{"compound": "Sc4In2CN", "space_group": "P-3m1, No. 164", "method": "r2SCAN", "resistivity at 300 K [μΩ cm]": 27.6}
{"compound": "diamond (C)", "system": "under uniaxial strain of -1% in the [110] direction", "method": "r2SCAN", "lowest optical phonon at the zone centre (negative if imaginary) [cm⁻¹]": 1322, "mean lattice thermal conductivity at 300 K [W/(m K)]": 2436, "mean lattice thermal conductivity at 300 K with a single isotope of each element [W/(m K)]": 3482, "measured": "unstrained C (diamond, Fd-3m): thermal conductivity = 19.5 W/(cm K) (300 K)"}
{"compound": "BaIr2P2", "space_group": "I4/mmm, No. 139", "method": "r2SCAN", "resistivity at 300 K [μΩ cm]": 38.5}
{"compound": "CaCdHf2O6", "space_group": "Imm2, No. 44", "method": "LDA", "calculated smallest direct gap [eV]": 2.787}
{"compound": "Cu2Al2SeTe3", "space_group": "C2, No. 5", "method": "HSE06", "calculated band gap [eV]": 2.06}
{"compound": "Ca3AgIn2", "space_group": "P4/mmm", "method": "r2SCAN", "energy of formation [eV per atom]": -0.47}
{"compound": "Mg2Pb2SnS5", "space_group": "R3m, No. 160", "method": "PBEsol", "calculated band gap [eV]": 0.22}
{"compound": "Li3LaP2", "space_group": "P-3m1", "method": "PET-MAD-S 1.6+D3(BJ) (machine-learned potential)", "volume [Å³ per atom]": 17.3}
{"compound": "VW", "space_group": "Fd-3m, No. 227", "method": "PBEsol", "remark": "without LO-TO splitting", "top optical phonon [cm⁻¹]": 292}
{"compound": "weberite-type La3TaO7", "system": "under uniaxial strain of -0.5% in the [100] direction", "method": "r2SCAN", "lattice constant a [Å]": 11.14, "lattice constant b [Å]": 7.596, "lattice constant c [Å]": 7.792, "density [g/cm³]": 7.147, "mean distance to the nearest neighbour [Å]": 2.159, "shortest distance from Ta to its first shell of neighbours [Å]": 1.990}
{"compound": "AlGa3O4F4", "space_group": "P-6m2, No. 187", "method": "HISS+SOC", "mean electron mass [electron masses]": 0.39}
{"compound": "Mg8Cu2AlZn", "space_group": "P422, No. 89", "system": "under uniaxial strain of -1% in the [001] direction", "method": "PBEsol", "lowest optical phonon at the zone centre (negative if imaginary) [cm⁻¹]": 98.65}
{"compound": "Sr2PdO4", "space_group": "Cmmm, No. 65", "method": "r2SCAN", "remark": "doubtful", "hole mass (harmonic mean over directions) [m_e]": 1.619}
{"compound": "BiAlO2S", "space_group": "P4mm, No. 99", "method": "HSE06", "calculated smallest direct gap [eV]": 3.997, "hole mass (harmonic mean over directions) [m_e]": 0.547}
{"compound": "Ba6Sr2CaZn3", "space_group": "Cmm2, No. 35", "method": "PET-OMAD-S (machine-learned potential)", "energy of formation [eV per atom]": -0.06}
{"compound": "Mn3HgS3Te", "space_group": "Pmm2, No. 25", "system": "lattice parameters set to Mg3HgS3Te values", "method": "HLE17", "net moment [μB per atom]": 1.88}
{"compound": "ordered Zn0.25Cd0.75S", "space_group": "Pm-3m, No. 221", "method": "SevenNet-0 (machine-learned potential)", "volume [Å³ per atom]": 19.9}
{"compound": "Ta2NbIr", "space_group": "P42/mmc, No. 131", "method": "HSE06", "calculated band gap [eV]": 0.00}
{"compound": "HfRuIrAl", "space_group": "F-43m", "system": "+2% uniaxial strain along [111], other dimensions held", "method": "vdW-DF2", "energy relative to the unstrained cell [meV/atom]": 5.678, "uniaxial stress, positive in tension [GPa]": 5.576}
{"compound": "GaO", "space_group": "Imm2, No. 44", "system": "under uniaxial strain of +0.5% in the [010] direction", "method": "GFN1-xTB (tight binding)", "volume [Å³ per atom]": 16.7}
{"compound": "SrCaPt2Cd", "space_group": "Imm2, No. 44", "method": "HISS+SOC", "density of states within about 0.2 eV of the Fermi level [states/eV per atom]": 0.333}
{"compound": "NbZn2Ga", "space_group": "P4/mmm, No. 123", "method": "PET-OMat-S (machine-learned potential)", "lowest optical phonon at the zone centre (negative if imaginary) [cm⁻¹]": 138.7}
{"compound": "Sc2ZnPd", "space_group": "Fm-3m, No. 225", "method": "SCAN", "volume [Å³ per atom]": 18.0}
{"compound": "tetragonal PbTiO3", "space_group": "P4mm, No. 99", "system": "strained +1.2% in shear between [100] and [001]", "method": "AK13", "calculated smallest direct gap [eV]": 2.975}
{"compound": "PdZn3N", "space_group": "Pm-3m, No. 221", "method": "HSE12s+SOC", "volume [Å³ per atom]": 13.6}
{"compound": "Cu2CdSnTeS3", "space_group": "Cm, No. 8", "method": "r2SCAN+D3(BJ)", "remark": "doubtful: the gap is so narrow that the bands may be inverted", "mean electron mass [electron masses]": 0.07}
{"compound": "Ti2WAl5", "space_group": "Pmm2", "method": "MACE-MPA-0 (machine-learned potential)", "volume [Å³ per atom]": 15.6}
{"compound": "Ti2CSi", "space_group": "P63/mmc", "method": "HSE06", "remark": "doubtful", "density of states within about 0.2 eV of the Fermi level [states/eV per atom]": 0.278}
{"compound": "RbK2ScCl6", "space_group": "R-3, No. 148", "method": "PBEsol", "elastic Debye temperature [K]": 181.0}
{"compound": "CsRb2Br3", "space_group": "P-3m1", "method": "N12", "static permittivity": 5.8}
{"compound": "α-V2O5", "space_group": "Pmmn, No. 59", "method": "PET-MAD-S 1.6 (machine-learned potential)", "mean lattice thermal conductivity at 300 K [W/(m K)]": 5.022, "mean lattice thermal conductivity at 300 K with a single isotope of each element [W/(m K)]": 5.027, "measured": "thermal conductivity = 4.4 W/(m K) (298 K)"}
{"compound": "Pt2AgGa", "space_group": "P4/mmm, No. 123", "method": "PBEsol", "elastic Debye temperature [K]": 262.1}